Crystal; System; Theory; Remark; Result
an N dangling bond (backed by three Al) with O in place of the N near the interface of Al2O3 on Al0.25Ga0.75N(0001); 1.3 Å into the Al0.25Ga0.75N from interface 2, the N face, (000-1), of Al0.25Ga0.75N against Al2O3; r2SCAN; "one site in one model; the same calculation in HSE06 missed its lab check"; transition level above valence band of Al0.25Ga0.75N (+1/0) 0.17 eV
dangling bond on an N atom bonded to three Ga, near SiO₂/polar-Al₀.₂₅Ga₀.₇₅N interfaces; distance from interface 2 1.1 Å, within Al₀.₂₅Ga₀.₇₅N, (0001̄) N-face in contact with SiO₂; HSE06; "one site in one model; this method failed its lab check on Si and SiC"; transition level above valence band of Al0.25Ga0.75N (0/-1) 1.99 eV